PBEsol predicts that Mg2ZnAl in P63/mmc has a calculated band gap of 0.00 eV.
r2SCAN predicts that Sc3AlC in Cmmm has a calculated band gap of 0.00 eV.